DFT results

Q: What does harmonic transition-state theory on RPBE//rev-vdW-DF2 give for the reaction Si2Cl6* → 2 SiCl3* on Co/Si-terminated CoSi(100) precovered with 2.6 CH2CHCH2 per nm² (1.17 nm² cell) (remark: may be too fast, as any rise to the separated fragments isn't counted)?
A: The log₁₀ of the reaction probability per gas-surface collision at 300 °C, without blocking by the layer is -28.0.

Task: estimate the harmonic transition-state theory on rev-vdW-DF2 result for SiH₂Cl₂* → SiHCl₂* + H* over Si-terminated tetragonal WSi₂(112) in the presence of 9.6 CO per nm² (lateral cell area: 1.24 nm²) (remark: this method missed its lab check on clean surfaces' barriers; the layer has a lower arrangement that the search missed; the surface itself rearranges; counts from the reactant's rearranged layer; the top may be too high, as its layer is in a higher form than the reactant's; the search may have missed a lower arrangement of the layer; may include a further rebuilding of the surface; the layer is metastable; only an estimate, as no saddle converged).
Answer: log₁₀ of the reaction probability per gas-surface collision at 300 °C, without blocking by the layer -15.8

Task: estimate the harmonic transition-state theory on r2SCAN+rVV10//rev-vdW-DF2 result for Ru(CH₂CHCHCH₂)(CO)₃(a) → Ru(CH₂CHCHCH₂)(CO)₂(a) + CO(a) on oxygen-precovered ruthenium (0001) at 10.1 O nm⁻² (lateral cell area: 1.59 nm²) (remark: the same calculation in rev-vdW-DF2 missed its lab check on clean surfaces' barriers; the barrier may be too high, as the path starts above the reactants' lowest state; the saddle has no imaginary mode on a rigid slab; may be too fast, as any rise to the separated fragments isn't counted).
Answer: log₁₀ of the reaction probability per gas-surface collision at 300 °C, without blocking by the layer 0.0

Task: estimate the harmonic transition-state theory on r2SCAN+rVV10//rev-vdW-DF2 result for Mo((CH₃)₃CN)2(N(CH₃)₂)2* → Mo(CH₃C(CH₂)(CH₃)N)((CH₃)₃CN)(N(CH₃)₂)2* + H* on Mo(321) at an B precoverage of 16.2 nm⁻² (lateral cell area: 1.67 nm²) (remark: the same calculation in rev-vdW-DF2 missed its lab check on clean surfaces' barriers; the barrier may be far too high, as the path may not begin at the reactant's lowest pose; may be too fast, as any rise to the separated fragments isn't counted).
Answer: reactive sticking coefficient at 300 °C (log10) 0.0

Task: estimate the harmonic transition-state theory on optB88-vdW//rev-vdW-DF2 result for SiH₃N(CH₃)₂* → N(CH₃)₂* + SiH₃* on the (111) face of NiSi, Ni/Si-terminated, with 1.3 iPr-amd nm⁻² preadsorbed (1.54 nm² cell, iPr-amd: N,N'-diisopropylacetamidinate) (remark: the same calculation in rev-vdW-DF2 missed its lab check on clean surfaces' barriers; only an estimate, as no saddle converged; may be too fast, as any rise to the separated fragments isn't counted).
Answer: log₁₀ of the reaction probability per gas-surface collision at 300 °C, without blocking by the layer -2.1

Q: What does harmonic transition-state theory on r2SCAN+rVV10//rev-vdW-DF2 give for the surface step Si₂Cl₆* → SiCl₂SiCl₃* + Cl* on the Ni termination of δ-Ni₂Si(100) (cell axes b < a < c) covered beforehand with 1.9 PF₃ per nm² (lateral cell area: 1.05 nm²) (remark: the same calculation in rev-vdW-DF2 missed its lab check on clean surfaces' barriers; any barrier to entering the layer is left out; may be too fast, as any rise to the separated fragments isn't counted)?
A: The log₁₀ of the reaction probability per gas-surface collision at 300 °C, without blocking by the layer is 0.0.

Task: estimate the harmonic transition-state theory on rev-vdW-DF2 result for the dissociation of adsorbed MoF₅ into adsorbed MoF₄ and F on the Mo-covered, Si-terminated Mo₃Si(110) surface (17.7 Mo nm⁻²) (lateral cell area: 1.35 nm²) (remark: this method missed its lab check on clean surfaces' barriers; may be too fast, as any rise to the separated fragments isn't counted; further bonds break past the saddle).
Answer: reactive sticking coefficient at 300 °C (log10) 0.0

Task: estimate the harmonic transition-state theory on RPBE//rev-vdW-DF2 result for the reaction SiHCl3* → SiCl3* + H* on Si-terminated NiSi2(111) precovered with 5.2 CH2CHCH2 per nm² (1.15 nm² cell) (remark: the layer has a lower arrangement that the search missed; the surface itself rearranges; the search may have missed a lower arrangement of the layer; no saddle was found on the path; may be too fast, as any rise to the separated fragments isn't counted).
Answer: log₁₀ of the reaction probability per gas-surface collision at 300 °C, without blocking by the layer -17.0